At the r2SCAN+rVV10 level, the etch step *Ga + *OH + HCl(g) + H2O(g) → *Ga-Cl + H2O(g) + H2O(g) (HCl turning OH into H2O, with H2O as the proton's relay) on GaAs(110) with OH singly bound to each top Ga and H singly bound to each top As (periodic surface cell, 1.35 nm² in area) (remark: the saddle covers only a later part of the step; the saddle may be that of another motion; the surface is metastable, as it has a lower form) shows a Bader charge of the reacting Ga atom at the transition state of 1.12 e and a Bader charge of the reacting Cl atom at the transition state of -0.75 e.
At the r2SCAN+rVV10 level, the etch step *GaF + *NH + HF(g) → *GaF-F + *NH-H (HF splitting its H-F bond over GaF and NH) on GaN(10-10) with each surface Ga terminated by one F and each surface N by one H (simulation box with 0.99 nm² in-plane area) (remark: charges from the smooth valence density) shows a Bader charge of the reacting Ga atom at the transition state of 1.82 e, a Bader charge of the reacting N atom at the transition state of -1.58 e, a Bader charge of the reacting F atom at the transition state of -0.74 e and a Bader charge of the reacting H atom at the transition state of 0.61 e.
At the r2SCAN+rVV10 level, the reaction O-GaCl2* + H2O → O-GaCl(OH)* + HCl (co-reactant's ligand exchange; following O-H* + GaCl3 → O-GaCl2* + HCl; the grafted Ga is bonded to one O and one OH of the surface) on hydroxylated wurtzite ZnO(0001), with 5.6 bridging OH per nm² (1.08 nm² cell) (remark: the polar slab has an unscreened field; the reference surface relaxed to a lower form; the saddle covers only part of the step) shows a Bader charge of the reacting Ga atom at the transition state of 1.79 e and a Bader charge of the reacting Cl atom at the transition state of -0.63 e.